Simulation summary

According to r2SCAN meta-GGA, P substituting for Al at the Σ5 (310)[001] symmetric tilt grain boundary in RhAl with the CsCl structure (most stable solute configuration, Γ = 1/0.84 atoms/nm²) has a distance from the P solute to the nearest Rh atom of 2.26 Å, a distance from the P solute to the nearest Al atom of 2.55 Å, a Bader charge of the P solute of -0.19 e and a V_Voronoi of the P solute of 13.4 Å3.